DFT results

Crystal & System & Theory & Remark & Result \\
\hline
one P atom on free-standing monolayer 1H-WS2 with one S vacancy in the upper face & where it lands from above & r2SCAN+rVV10 & - & harmonic wavenumber of the guest with the sheet held still (highest mode) 344 cm-1; harmonic wavenumber of the guest with the sheet held still (2nd highest mode) 342 cm-1; harmonic wavenumber of the guest with the sheet held still (3rd highest mode) 334 cm-1 \\
single Si atom on free-standing 1H-MoS2 (monolayer), two S vacancies, one per face, at the shortest possible distance & transition-state structure for through-plane transport & r2SCAN+rVV10 & bonds of the sheet break open; within the noise & harmonic wavenumber of the guest with the sheet held still (3rd highest mode, negative if imaginary) -67 cm-1 \\